DFT results

We ran PBEsol on HSE06+D3(BJ) geometries on the mean line of the regular Mo atoms inside the monolayer MoS2 in a stack of 1L MoS₂ covered by amorphous HfO₂ (remark: one small model of the interface) and found that its standard deviation over atoms of the initial-state Mo 3d shift is 0.04 eV.